- Y3AlN in Pm-3m, (111) in-plane biaxial strain of +1.6%, no out-of-plane cell relaxation: PBEsol ρλ along the c-axis 23.00 10⁻¹⁶ Ω m², total energy per atom referenced to zero strain 7.630 meV/atom, avg. in-plane stress (+ = tension) 3.480 GPa
- Y3Rh2Ag in P4/mmm, lattice fixed to that of Sc3Rh2Ag: PBEsol ρλ along the c-axis 16.38 10⁻¹⁶ Ω m²
- PdNiIn3 in P3m1: r2SCAN ρλ along the c-axis 20.32 10⁻¹⁶ Ω m²
- AlB2-type MgB2 in P6/mmm: r2SCAN ρλ along the c-axis 11.02 10⁻¹⁶ Ω m²
- BaAg5 in P6/mmm: r2SCAN ρλ along the c-axis 8.677 10⁻¹⁶ Ω m²
- YPd3Al2 in P6/mmm: r2SCAN ρλ along the c-axis 6.626 10⁻¹⁶ Ω m²
- Ta4Al in I4/m: PBEsol ρλ along the c-axis 9.519 10⁻¹⁶ Ω m²
- BaScZn in P4/mmm: r2SCAN ρλ along the c-axis 16.11 10⁻¹⁶ Ω m²
- MgAu2ZnAl in P3m1: r2SCAN ρλ along the c-axis 15.57 10⁻¹⁶ Ω m²
- ordered Zr0.5Ti0.5B2 in P6/mmm: r2SCAN+rVV10 ρλ along the c-axis 29.82 10⁻¹⁶ Ω m²
- HfAgIn in P63/mmc, on the lattice of HfPdIn: PBEsol ρλ along the c-axis 4.939 10⁻¹⁶ Ω m²
- Ag2CuIn in F-43m: PBEsol ρλ along the c-axis 8.742 10⁻¹⁶ Ω m²
- LaCuN in P4/nmm: r2SCAN ρλ along the c-axis 11.11 10⁻¹⁶ Ω m²
- hexagonal TaB2: r2SCAN ρλ along the c-axis 5.535 10⁻¹⁶ Ω m²
- Ba2SrCaCu in P4/mmm: r2SCAN ρλ along the c-axis 31.53 10⁻¹⁶ Ω m²
- Ta2CO in P3m1, lattice fixed to that of Ta2CN: r2SCAN+D3(BJ) ρλ along the c-axis 85.13 10⁻¹⁶ Ω m²
- Ti3WAl2 in P4/mmm: r2SCAN ρλ along the c-axis 43.02 10⁻¹⁶ Ω m²
- NbTa2W3 in P-3m1: r2SCAN ρλ along the c-axis 7.032 10⁻¹⁶ Ω m²
- SrAlSi in I41md, on the lattice of SrGaSi: PBEsol (remark: doubtful) ρλ along the c-axis 19.52 10⁻¹⁶ Ω m²
- ScTi5 in P-62m: r2SCAN ρλ along the c-axis 17.19 10⁻¹⁶ Ω m²
- La2Ni2GeP in P-6m2: r2SCAN ρλ along the c-axis 131.6 10⁻¹⁶ Ω m²
- LaHfPd2 in P4/mmm: r2SCAN ρλ along the c-axis 15.89 10⁻¹⁶ Ω m²
- ScHf5 in P-62m: PBEsol ρλ along the c-axis 19.75 10⁻¹⁶ Ω m²
- Ag2Cu in P63/mmc: r2SCAN ρλ along the c-axis 8.832 10⁻¹⁶ Ω m²
- TaTiSi2P2 in P4mm: r2SCAN ρλ along the c-axis 54.12 10⁻¹⁶ Ω m²
- PdIn2 in P4/nmm: PBEsol ρλ along the c-axis 29.84 10⁻¹⁶ Ω m²
- LuY3Ag2 in P4/mmm: r2SCAN ρλ along the c-axis 43.13 10⁻¹⁶ Ω m²
- YAlSi in P4/nmm: r2SCAN ρλ along the c-axis 16.23 10⁻¹⁶ Ω m²
- LaZn2Ga3 in P6/mmm: r2SCAN ρλ along the c-axis 12.63 10⁻¹⁶ Ω m²
- TaWMoN3 in R3: r2SCAN ρλ along the c-axis 6.781 10⁻¹⁶ Ω m²
- BaPtZnAl2 in I4mm: r2SCAN ρλ along the c-axis 19.74 10⁻¹⁶ Ω m²
- Pd3Se2 in R32: r2SCAN ρλ along the c-axis 21.87 10⁻¹⁶ Ω m²